First-principles data

At the PBE0-D3(BJ) level, the gas-phase reaction IrF6 → IrF5 + F (remark: not checked against measurements) shows an enthalpy of reaction at 298 K of 306.9 kJ mol⁻¹ and an entropy of reaction at 298 K and 1 bar of 175 J/(mol K).